crystal, space group, method, result
Zr3GeP, Cmcm, DFT-r2SCAN, colour CIELAB (L*) 74; colour CIELAB (a*) 3; colour CIELAB (b*) 3; colour CIELAB (C*) 4
CsKPtS2, Imm2, r2SCAN+rVV10, electron density of states mass 3.5 m_e; effective density of conduction states at 300 K 1.6e+20 per cm³; distance to the next conduction band 1.64 eV; hole mass 1.3 m_e; hole density of states mass 1.4 m_e; effective density of valence states at 300 K 4.2e+19 per cm³